O₅P₂Rb₂S (space group Imm2), at the lattice parameters of Cs₂P₂SO₅ | r2SCAN | lowest ω_opt(Γ) (< 0 if imaginary): -70.42 cm⁻¹ | relative permittivity εr (electronic contribution, averaged over directions): 2.130 | direction-averaged n(0): 1.459
AlBa₂Zn₂ (space group Immm) | PBEsol | lowest ω_opt(Γ) (< 0 if imaginary): 55.11 cm⁻¹
Au₄V (space group I4/mmm), (001) in-plane biaxial strain of +3% | r2SCAN | lowest ω_opt(Γ) (< 0 if imaginary): 50.52 cm⁻¹
Cd₅SeTe₄ (space group R3m) | Stillinger-Weber (force field) | lowest ω_opt(Γ) (< 0 if imaginary): 31.02 cm⁻¹